Computed values

[SCAN+rVV10] Cs2RbNbOF5 [I4mm] (remark: doubtful: a missing or small moment may come from starting with too little spin, or none): mean density of states in a window of roughly ±0.2 eV centred on EF = 0.551 states/eV per atom
[rev-vdW-DF2] monoclinic CuI2 [C2/m, #12]: mean density of states in a window of roughly ±0.2 eV centred on EF = 0.541 states/eV per atom, Fermi-surface average of vF = 4.791 10⁵ m/s
[BEEF-vdW] Y2TeS [R3m]: mean density of states in a window of roughly ±0.2 eV centred on EF = 0.200 states/eV per atom, Fermi-surface average of vF = 3.125 10⁵ m/s, energy relative to the P63/mmc phase = 15.65 meV atom⁻¹
[HSEsol] hexagonal CuPdCo4 [P-6, #174]: mean density of states in a window of roughly ±0.2 eV centred on EF = 0.367 states/eV per atom, spin polarization near the Fermi level = -37.11 %, highest spin moment of any atom = 2.179 μ_B